First-principles data

| Crystal | Symmetry | Functional | Energy of formation [eV/atom] | experimental value |
|---|---|---|---|---|
| CrSi₂ | Fddd | GGA-PBEsol | -0.43 | CrSi2 (P6222): formation enthalpy -23.1 kcal/mol (298 K) |